Simulation summary

## RhPdGa intermetallic in I4mm, (110) face, thickness t = 12.3 Å
HSE06 results
remark: doubtful: it includes the strain energy of another functional's geometry
specific surface energy: 1.55 J m⁻²

## TaZn₃ intermetallic in P6₃/mmc, (0001) face, thickness t = 15.5 Å
r2SCAN+SOC results
specific surface energy: 1.90 J m⁻²

## beryllium diphosphide (BeP₂) in P2₁/c, (001) face, thickness t = 6.9 Å
PBEsol results
specific surface energy: 1.13 J m⁻²

## zirconium titanium vanadium nitride (ZrTi₂V₂N₅) in I4/mmm, (110) face, thickness t = 8.5 Å
vdW-DF-cx results
remark: doubtful: it includes the strain energy of another functional's geometry
specific surface energy: 1.56 J m⁻²

## SrRh₂Bi₂ intermetallic in P2₁/m, (010) face, thickness t = 9.5 Å
TM results
remark: doubtful: it includes the strain energy of another functional's geometry
specific surface energy: 0.85 J m⁻²

## Ti₂Rh₃Cu intermetallic in P-3m1, (10-10) face, thickness t = 11.1 Å
PBEsol results
specific surface energy: 2.54 J m⁻²

## Cd₂OS(110) slab in I-42d, thickness t = 5.8 Å
HSE06 results
specific surface energy: 0.53 J m⁻²

## Ir3Rh in Pm-3m, (111) surface, 4.4 Å film
HSE06 results
remark: doubtful: it includes the strain energy of another functional's geometry
specific surface energy: 2.57 J m⁻²

## Sc4C2F in R-3m, (11-20) surface, 4.9 Å film
SevenNet-l3i5 (machine-learned potential) results
specific surface energy: 1.46 J m⁻²

## Ca3Zn in Pnma, (010) surface, 14.9 Å film
vdW-DF-cx results
remark: doubtful: it includes the strain energy of another functional's geometry
specific surface energy: 0.85 J m⁻²

## Sc2InN3 in Pmmn, (010) surface, 9.1 Å film
LDA results
remark: doubtful: it includes the strain energy of another functional's geometry
specific surface energy: 1.32 J m⁻²

## La3Ag2Zn in P4/mmm, (110) surface, 5.3 Å film
PBEsol results
specific surface energy: 0.91 J m⁻²

## Zr₂TaRh intermetallic in P4/mmm, (110) face, thickness t = 4.6 Å
PBEsol results
specific surface energy: 1.85 J m⁻²

## Sc8Hf2Zr in P-1, (001) surface, 13.7 Å film
PBEsol results
specific surface energy: 1.45 J m⁻²

## NbGeAs(100) slab in P4/nmm, thickness t = 8.9 Å
PET-OMat-S (machine-learned potential) results
specific surface energy: 1.45 J m⁻²

## LaBi2Sb2 in Cmcm, (100) surface, 6.7 Å film
HSE06 results
remark: doubtful: it includes the strain energy of another functional's geometry
specific surface energy: 0.44 J m⁻²